Calculated properties

r2SCAN on r2SCAN+rVV10 geometries predicts that reacted MeCHO (split into C2H3O (on Ru) and H (on Ru)) on bare Ru(0001) surface (coverage 0.99 per nm²) (remark: other products may be lower) has a work function Φ of the adsorbate/substrate system of 4.64 eV.